{"compound": "baddeleyite-type HfO2", "system": "Ni_Hf, charge -2, spin 1, about C1 symmetry, nucleus: Ni with 4 O at 1.97 to 2.20 Å, part of the defect and with the most spin", "method": "DD-PBE0 on HSE06 geometries", "remark": "transition-metal guests' couplings missed their lab check; much of the isotropic part may be the PAW potential's error; the orbital term is left out, and may be large", "A_iso(⁶¹Ni) [MHz]": 71.5}